{"formula": "the aqueous half-reaction [WO2F3(OH)]²⁻ + H⁺ + e⁻ ⇌ [WOF3(OH)2]²⁻", "xc": "ωB97M-V/SMD//B3LYP-D4 with no outer waters", "remark": "this method missed its lab check; the method's mean absolute error on like measurements is 0.49 V", "E°_red (vs. SHE) [V]": -0.47}
{"formula": "As vacancy close to the interface between Al2O3 and the As-terminated GaAs(001) surface", "case": "9.4 Å into the GaAs from interface 1, the upper As-terminated (001) face of GaAs against Al2O3, at a site bonded to 4 Ga", "xc": "r²SCAN", "remark": "one site in one model; a metastable level in HSE06; the same calculation in HSE06 missed its lab check", "+1/0 trap level above the GaAs valence band edge [eV]": 0.48, "0/-1 trap level above the GaAs valence band edge [eV]": 0.43}